## AgAlS2 (space group P3m1), +4.5% shear strain between [1-100] and [0001]
r²SCAN results
electron effective mass: 0.22 m_e

## CuAg3Zn2Si2S8 (space group P1), uniaxial [010] strain of -1%
r²SCAN results
electron effective mass: 0.23 m_e

## Y2SeO6 (space group I-42m), -1% biaxial strain in the (110) plane
AM05 results
electron effective mass: 0.78 m_e

## ordered Rb1.5Na0.5AuP (space group Pm)
r²SCAN results
electron effective mass: 0.36 m_e

## CH4 (space group I-43m), at 1 GPa
r2SCAN+D3(BJ) results
electron effective mass: 0.62 m_e

## ordered Mg0.75Hg0.25S (space group P-43m)
GGA-PBEsol results
electron effective mass: 0.20 m_e

## YSc2Al2N5 (space group C2/m), +1% biaxial strain in the (001) plane, other dimensions held
r²SCAN results
electron effective mass: 0.42 m_e

## CdBi2S4 (space group R-3m), uniaxial [1-100] strain of -1.5%
HSE06+D3 results
electron effective mass: 0.24 m_e

## Sc2CuAgO4 (space group C2/m), 3 GPa
GGA-PBEsol results
remark: doubtful
electron effective mass: 0.67 m_e

## copper(I) dicyanamide (space group Cmcm)
PBEsol+D3(BJ) results
electron effective mass: 0.45 m_e

## AgSc4AlSe8 (space group P-42m), uniaxial [100] strain of +2.4%
r²SCAN results
electron effective mass: 2.07 m_e

## TiSSe (space group I212121), uniaxial [010] strain of +2%
WC results
electron effective mass: 1.39 m_e